Calculated properties

r2SCAN meta-GGA run on trigonal TaNbMo2C2N2 (P3m1) finished: formation energy = -0.68 eV per atom
vdW-DF-cx run on Pt3Se4 (R-3m) finished: formation energy = -0.33 eV per atom
r2SCAN meta-GGA run on Heusler Ru2MnGe finished: formation energy = -0.35 eV per atom
r2SCAN meta-GGA run on rhombohedral Zr2CN (R-3m) finished: formation energy = -1.52 eV per atom
r2SCAN meta-GGA run on Si3B11 (Cm) finished: formation energy = -0.01 eV per atom
r2SCAN meta-GGA run on trigonal CaLaBeAl3Si4 (P3m1) finished: formation energy = -0.32 eV per atom
r2SCAN meta-GGA run on cubic BaRu4P12 (Im-3) finished: formation energy = -0.67 eV per atom
r2SCAN meta-GGA run on tetragonal CdO2 (P42/mnm) finished: formation energy = -0.21 eV per atom
r2SCAN+rVV10 run on monoclinic Mn7Sb2S10 (C2/m) finished: formation energy = -0.85 eV per atom
r2SCAN meta-GGA run on tetragonal LaCu2Sn2 (P4/nmm) finished: formation energy = -0.50 eV per atom
optB86b-vdW run on trigonal (NH4)2BiTeF3 (P3m1) finished: formation energy = -0.94 eV per atom
r2SCAN+rVV10 run on hexagonal (SF3)(BF4) (P63mc) finished: formation energy = -2.37 eV per atom [measured: (SF3)(BF4) (phase not stated): formation enthalpy -2025 kJ/mol, or -2.332 eV/atom (298 K)]